Calculated properties

| Compound | Case | Functional | Remark | Quadrupole coupling C_Q of ¹⁷O [MHz] |
|---|---|---|---|---|
| amorphous InGaZnO4 quenched at 270 K/ps | O atom (bonded to 1 In, 1 Ga and 2 Zn; to 1 In, 1 Ga and 1 Zn without the defect; 2.50 Å from the defect) at interstitial H (charge -1; as H on metal; nearest metals Zn at 1.7 Å, In at 1.8 Å, Ga at 2.5 Å, Zn at 3.3 Å and Zn at 3.3 Å) | HSE06 on r2SCAN geometries | such values missed their lab check; a learned potential made the glass; usually not the lowest form at this charge | 4.38 |